Computed values

Within r2SCAN-D4//PBE0-D3(BJ), the gas-phase reaction GeMe3(NC4H8) → GeMe3 + NC4H8 (NC4H8: pyrrolidino) (remark: not checked against measurements) is found to have a ΔH_diss(298 K) of the bond of 281.4 kJ/mol.